DFT results

Task: estimate the HSE06 result for MoPt₂Ge₃ in Pmc2₁, #26.
Answer: density of states within about 0.4 eV of the Fermi level 0.187 states/eV per atom

Task: estimate the SOGGA result for Ga6Al2N5As3 in P1.
Answer: density of states within about 0.4 eV of the Fermi level 0.060 states/eV per atom

Task: estimate the WC result for HfAuAl in P-6m2, #187 (remark: doubtful).
Answer: density of states within about 0.4 eV of the Fermi level 0.501 states/eV per atom

Task: estimate the r²SCAN result for a neutral Sb-on-Ga antisite (5-fold site) in Sr2Pt4Ga3Sb in P-4m2 (30-atom cell).
Answer: density of states within about 0.4 eV of the Fermi level 0.390 states/eV per atom

Task: estimate the rSCAN result for the Br_B defect in AlB2-type titanium diboride in P6/mmm, #191 (1-in-16 replacement).
Answer: density of states within about 0.4 eV of the Fermi level 0.357 states/eV per atom

Q: What does rMS-RPBEl give for the Ge_Tl defect in AgCuTl₂Cl₆ in I4/mmm, #139 (1-in-8 replacement)?
A: The density of states within about 0.4 eV of the Fermi level is 0.246 states/eV per atom.

Task: estimate the r²SCAN result for the V_Pd× defect in PdF₅ in C2/c, #15 (supercell of 36 atoms).
Answer: density of states within about 0.4 eV of the Fermi level 0.858 states/eV per atom

Q: What does HSE06 give for the Vac_V× defect (site 1 of 3) in V₃Rh₅ in Amm2, #38 (supercell of 32 atoms)?
A: The density of states within about 0.4 eV of the Fermi level is 0.506 states/eV per atom, the spin polarisation near the Fermi level is 21.90 %, the net spin moment of the cell is 12.62 μB and the largest spin moment on one atom is 2.020 μB.

Task: estimate the r²SCAN result for the W_Bi defect in Sc₅Bi₃S in P6₃/mcm, #193 (doped with 5.56% tungsten).
Answer: density of states within about 0.4 eV of the Fermi level 0.707 states/eV per atom

Q: What does PBEsol give for Zn substituting for Sn in L12 Ni3Sn in Pm-3m (1 in 8)?
A: The density of states within about 0.4 eV of the Fermi level is 0.995 states/eV per atom.

Task: estimate the r2SCAN+SOC result for CaLa₆Te₈ in I4/mmm, #139 (remark: doubtful).
Answer: density of states within about 0.4 eV of the Fermi level 0.449 states/eV per atom

Task: estimate the r²SCAN result for ZrHg in P4/mmm, #123.
Answer: density of states within about 0.4 eV of the Fermi level 0.916 states/eV per atom, elastic constant C11 113.5 GPa, elastic constant C12 115.2 GPa, elastic constant C13 96.63 GPa, elastic constant C33 162.9 GPa and elastic constant C44 70.13 GPa

Task: estimate the HSE06 result for Pt₃Ag₂ in P-3m1, #164.
Answer: density of states within about 0.4 eV of the Fermi level 0.519 states/eV per atom

Q: What does r²SCAN give for BaCu₂Ge in C2/m, #12?
A: The density of states within about 0.4 eV of the Fermi level is 0.386 states/eV per atom.

Task: estimate the r²SCAN result for Hf₂TiRu in P4/mmm, #123.
Answer: density of states within about 0.4 eV of the Fermi level 1.053 states/eV per atom

Q: What does PBEsol give for CaNi₃Si₂ in P6/mmm, #191?
A: The density of states within about 0.4 eV of the Fermi level is 0.554 states/eV per atom.

Task: estimate the PBEsol result for Ru substituting for Ir in IrCoSi in P4/nmm (1 in 8).
Answer: density of states within about 0.4 eV of the Fermi level 1.131 states/eV per atom

Task: estimate the r²SCAN result for the V_Se× defect (next to 3 Cd and 3 Mg) in MgCd₂Sn₂Se₅ in Cm, #8 (supercell of 30 atoms).
Answer: density of states within about 0.4 eV of the Fermi level 0.039 states/eV per atom

Q: What does HSE06 give for the P_C defect in Ti₃TaC in C2/m, #12 (1-in-6 replacement)?
A: The density of states within about 0.4 eV of the Fermi level is 0.606 states/eV per atom.

Task: estimate the optB88-vdW result for a neutral Mg-on-Zr antisite (site 5 of 5) in Mg3HfZr12 in P4/mmm (32-atom cell).
Answer: density of states within about 0.4 eV of the Fermi level 1.144 states/eV per atom

Q: What does PBEsol give for the Au_Pt defect in BaPtN in P4₂/mmc, #131 (1-in-8 replacement)?
A: The density of states within about 0.4 eV of the Fermi level is 0.330 states/eV per atom.

Q: What does r²SCAN give for HfCr₃C₂N₂ in P-1, #2?
A: The density of states within about 0.4 eV of the Fermi level is 0.494 states/eV per atom.

Task: estimate the r2SCAN+SOC result for Ti6CuAl5 in Cmmm.
Answer: density of states within about 0.4 eV of the Fermi level 0.849 states/eV per atom

Q: What does OFR2 give for the Au_Ag defect in SrAg₂Al₃ in P6/mmm, #191 (1-in-12 replacement)?
A: The density of states within about 0.4 eV of the Fermi level is 0.283 states/eV per atom.

Q: What does optB88-vdW give for A15 trimolybdenum silicide in Pm-3n, #223?
A: The density of states within about 0.4 eV of the Fermi level is 0.496 states/eV per atom.

Task: estimate the r2SCAN+SOC result for Hf₅SnSb₂ in I4/mcm, #140.
Answer: density of states within about 0.4 eV of the Fermi level 0.650 states/eV per atom

Task: estimate the r²SCAN result for Y2Ir3Ga in P63/mmc.
Answer: density of states within about 0.4 eV of the Fermi level 0.583 states/eV per atom

Q: What does r2SCAN+SOC give for As substituting for S (next to 2 Mo and 1 V) in a sheet of MoVS4 (1 in 24)?
A: The density of states within about 0.4 eV of the Fermi level is 0.510 states/eV per atom.

Task: estimate the r²SCAN result for In substituting for Al (site 1 of 2) in IrAl3 in Pnma (1 in 24).
Answer: density of states within about 0.4 eV of the Fermi level 0.223 states/eV per atom

Task: estimate the AM05 result for the Ni_Mg× defect (next to 10 Mg, 1 Ni and 1 Sn) in Mg₁₄NiSn in P-6m2, #187 (supercell of 32 atoms).
Answer: density of states within about 0.4 eV of the Fermi level 0.393 states/eV per atom

Task: estimate the WC result for Ta₄Cr₃ in P6/mmm, #191.
Answer: density of states within about 0.4 eV of the Fermi level 0.860 states/eV per atom

Task: estimate the r2SCAN+D3(BJ) result for HfZr₃SeTe₇ in Pm, #6.
Answer: density of states within about 0.4 eV of the Fermi level 0.203 states/eV per atom